Formula & Space group & Case & Theory & Remark & Result \\
\hline
interstitial F in amorphous In-Ga-Zn oxide (In:Ga:Zn = 1:2:1) & - & at a site where it rests at charge -1 as a fluoride ion, with F bonded to Ga at 1.94 Å, Ga at 2.03 Å, Fermi level at the conduction band minimum, against ½F2 & HISS & a learned potential made the glass; not checked against measurements; one site in one model & formation energy (charge -1) -4.26 eV \\
SiOCH(CH2N(CH3)2)(CH3) adsorbed on Cu(111) & - & - & rev-vdW-DF2 & this method missed its lab check & formation energy (against CH4(g), NH3(g), H2O(g), SiH4(g) and H2(g)) 3.22 eV \\
low-density amorphous InGaZnO₄ (5.24 g/cm³) with one O atom replaced by F & - & at an O site originally bonded to Ga at 1.84 Å, Ga at 1.84 Å, Zn at 2.04 Å, Fermi level at the conduction band minimum, against ½F2 and ½O2 & r2SCAN meta-GGA & a learned potential made the glass; not checked against measurements; one site in one model & formation energy (charge +1) -0.56 eV \\
Ta₄N₃ & I4/mmm, tetragonal & neutral tantalum monovacancy, an ordered alloy, rich limits set by the pure elements or spontaneous vacancies, ignoring other compounds & RPBE on r²SCAN geometries & not checked against measurements & formation energy (Ta-rich) 0.09 eV; formation energy (N-rich) 0.00 eV \\
Al(dmap) adsorbed on Al-terminated θ-CuAl2(001) & - & dmap: 1-dimethylamino-2-propoxide & optB88-vdW//rev-vdW-DF2 & the same calculation in rev-vdW-DF2 missed its lab check & formation energy (against Al(s), CH4(g), H2O(g), NH3(g) and H2(g)) 2.12 eV \\
NH₂ on NH-precovered Ir(211) (9.1 NH/nm²) & - & 1.09 nm² cell & optB88-vdW//rev-vdW-DF2 & the same calculation in rev-vdW-DF2 missed its lab check on clean surfaces; the layer rearranges into a higher form than its reference, and a lower one may exist & formation energy (against NH3(g) and H2(g)) -0.15 eV; change in adsorption energy from the clean surface (positive if weaker) 1.14 eV \\
C2H5 adsorbed on Si-terminated MnP-type RhSi(011) (axes b < a < c) & - & - & r²SCAN+rVV10//rev-vdW-DF2 & the same calculation in rev-vdW-DF2 missed its lab check & formation energy (against CH4(g) and H2(g)) 0.45 eV \\
MoF adsorbed on Mo(110) precovered with 6.2 I per nm² & - & 1.12 nm² cell & rev-vdW-DF2 & this method missed its lab check on clean surfaces & formation energy (against Mo(s), HF(g) and H2(g)) 0.23 eV; change in adsorption energy from the clean surface (positive if weaker) 0.57 eV \\
CoI on the Al/Co-terminated (110) surface of CoAl & - & - & RPBE//rev-vdW-DF2 & the same calculation in rev-vdW-DF2 missed its lab check; the program warned about an electronic state & formation energy (against Co(s), HI(g) and H2(g)) -0.65 eV \\
ring fragment cyclo[C(C(CH)(CH₂))CCHC(CH₂)CHCH] adsorbed on the Ru(101̄5) facet & - & - & RPBE//rev-vdW-DF2 & the same calculation in rev-vdW-DF2 missed its lab check & formation energy (against CH4(g) and H2(g)) 11.30 eV \\
interstitial O in amorphous In-Ga-Zn oxide (In:Ga:Zn = 4:1:1) & - & at a site where it rests at charge 0 as a peroxide ion, with O bonded to In at 2.10 Å, In at 2.37 Å, and O bonded to In at 2.23 Å, In at 2.28 Å, Fermi level at the conduction band minimum, against ½O2 & HISS & a learned potential made the glass; not checked against measurements, and a related check on crystals missed; one site in one model & formation energy (charge 0) 0.45 eV; formation energy (charge -2) -2.18 eV \\
CCO_ads on rhodium (111) & - & - & r²SCAN+rVV10//rev-vdW-DF2 & the same calculation in rev-vdW-DF2 missed its lab check; the slab's lower magnetic state isn't used & formation energy (against CH4(g), H2O(g) and H2(g)) 3.14 eV \\